| compound | space group | functional | remark | formation energy per atom [eV atom⁻¹] |
|---|---|---|---|---|
| La3Zr3Pd8 | #146 | rVV10+SOC | doubtful: it includes the strain energy of another functional's geometry | -0.68 |
| TaHg5 | #123 | SevenNet-l3i5 (machine-learned potential) | doubtful: it relaxed to a cell whose proportions differ from the given one's by over 8% | 0.22 |
| Na4C4P3N | #25 | r²SCAN | - | 0.30 |
| CoCuAuAgSn4 | #8 | GGA-PBEsol | - | -0.10 |
| ordered Mg0.25Cd0.375Hg0.375Se0.25Te0.75 | #1 | r²SCAN | - | -0.56 |
| Fe2Co5Ni | #139 | r²SCAN | - | -0.05 |
| MnFe2CoNi | #99 | GGA-PBEsol | doubtful | 0.01 |
| WSi4C5 | P3m1 | AM05 | doubtful: it includes the strain energy of another functional's geometry | 0.01 |